Zn₄AgNi₃ in #166 was studied in r²SCAN, where its electrons per atom (filled shells, Ni 3d) equals 9.1, its band centre from the Fermi level (filled shells, Ni 3d) equals -1.67 eV, its electrons per atom (filled shells, Ag 4d) equals 9.8, its band centre from the Fermi level (filled shells, Ag 4d) equals -5.79 eV, its electrons per atom (filled shells, Zn 3d) equals 10 and its band centre from the Fermi level (filled shells, Zn 3d) equals -7.52 eV.